Computed values

Within r2SCAN+rVV10, Zr-site Nb in half-Heusler ZrRhSb (1 in 8) is found to have a calculated largest energy gap near the Fermi level of 1.329 eV and a calculated energy gap between occupied and unoccupied states of 0.000 eV.

Ta-site La in rhombohedral double perovskite Ba2BiTaO6 (1 in 4) was studied in MACE-MPA-0 (machine-learned potential), where its energy of substitution equals 2.74 eV.

The (0001) surface plane of hexagonal CrRh2 intermetallic (P63/mmc) (6.4 Å film) was studied in SCAN+rVV10, where its calculated energy band gap equals 0.00 eV.

Within r2SCAN meta-GGA, the (010) surface of TiNb2Mo6 (P-1) (13.3 Å film) is found to have a mean distance to the closest neighbouring atom of 2.650 angstrom, a separation of the film's two opposite outermost atomic planes of 11.24 angstrom and a min. internuclear distance of 2.576 angstrom.

The (010) surface plane of monoclinic TiNiAl6 intermetallic (C2/m) (3.9 Å film) was studied in DFT-LDA (remark: doubtful: the smearing may have much effect on the result), where its magnetization M equals 0.07 μ_B/atom.

orthorhombic Ag3PTe4 (Pmn21) was studied in r2SCAN+SOC, where its calculated direct gap Eg,dir equals 0.147 eV.

Within DFT-LDA, the (110) surface plane of cubic RuFeRhGa intermetallic (F-43m) (8.4 Å film) is found to have a workfunction of 5.04 eV.

The (001) surface plane of tetragonal YLF (I41/a) (10.7 Å film) was studied in SevenNet-l3i5 (machine-learned potential), where its specific surface energy equals 0.63 J m-2.

Within HSE06 hybrid DFT, a neutral Te interstitial in Li2YBiTe4 (P2/m) (32-atom cell, from the pure elements) (remark: doubtful: it includes the strain energy of another functional's geometry) is found to have a defect formation enthalpy ΔHf of 1.55 eV.

Within DFT (PBEsol), Fe9Ge (C2/m) is found to have a wavenumber of the lowest-lying optical phonon at the Brillouin zone centre (negative if imaginary) of 140.4 cm⁻¹.

Within DFT (PBEsol), TaTi2Fe3As3 (Amm2) is found to have a ΔEf of -0.66 eV/atom.

Ag substituting for Ti in Ti3Cu3O (Fd-3m) (1 in 12) was studied in HSE06 hybrid DFT, where its energy of substitution equals 1.39 eV.

tetragonal vanadium ruthenium gallium silicide V2Ru4GaSi (P42/mmc) was studied in MACE-MPA-0 (machine-learned potential), where its bulk modulus equals 263 GPa.

Hg-site Al (site 1 of 3) in triclinic mercury zinc telluride Hg3Zn4Te7 (P1) (1 in 6) was studied in r2SCAN meta-GGA (remark: doubtful), where its energy of substitution equals 0.12 eV.

Within HSEsol, the (100) surface plane of tetragonal PtNi8 intermetallic (I4/mmm) (7.5 Å film) (remark: doubtful: the cells may be in different spin or electronic states, so their differences needn't come from the stated change) is found to have a workfunction of 4.21 eV.

The (010) surface plane of monoclinic Au3Sn2Bi intermetallic (P21/m) (6.3 Å film) was studied in r2SCAN meta-GGA, where its specific surface energy equals 0.58 J m-2.

monoclinic calcium thallium bromide CaTl2Br4 (C2/m) was studied in DFT-LDA, where its reciprocal of the direction-averaged inverse hole effective mass equals 1.269 m0.

triclinic ordered W0.75Mo0.25S0.75Te1.25 (P1) was studied in HSE06 hybrid DFT, where its calculated largest energy gap near the Fermi level equals 0.897 eV and its calculated energy gap between occupied and unoccupied states equals 0.897 eV.

monoclinic Ge2SnTe4 (C2/m) was studied in SevenNet-0 (machine-learned potential), where its mean atomic volume equals 31.7 Å³/atom.

Si-site Al (site 3 of 6) in trigonal ordered Ge0.25Si0.75 (P3m1) (1 in 24) was studied in r2SCAN meta-GGA, where its a equals 3.872 angstrom, its c equals 12.85 angstrom, its average of the 4 shortest interatomic distances from the doping site equals 2.421 angstrom and its relative change in mean atomic volume equals 0.765 %.

Within r2SCAN meta-GGA, Pb substituting for Na in RbNaS (P4/nmm) (1 in 8) is found to have an a of 4.679 angstrom, a c of 7.850 angstrom, an average of the 4 shortest interatomic distances from the doping site of 3.007 angstrom and a relative change in mean atomic volume of 3.399 %.

monoclinic ordered Ta0.5Nb0.5I3Br (C2) was studied in rVV10 (remark: doubtful: the gap is so narrow that the bands may be inverted), where its reciprocal of the direction-averaged inverse hole effective mass equals 0.718 m0.

Within HSE06 hybrid DFT, a thin (11-20)-oriented layer of radium oxide (about 12 Å thick) is found to have a calculated energy band gap of 1.83 eV.

orthorhombic Pd2Bi intermetallic (Cmc21) was studied in r2SCAN meta-GGA, where its density of electronic states g(E) within roughly 0.4 eV on either side of the Fermi level equals 0.347 states/eV per atom.